ScInGaN3 (space group Cm), +0.8% biaxial strain in the (100) plane by DFT-PBEsol → maximum distance from Ga to its first-shell neighbors 2.032 Å, strain perpendicular to the (100) plane -0.750 %
C4Ta2TiV5 (space group P3m1), (0001) plane strained biaxially by -4.5% by MACE-MPA-0 (machine-learned potential) → strain energy per atom 68.50 meV atom⁻¹, average of the two in-plane principal stresses (tension taken as positive) -22.06 GPa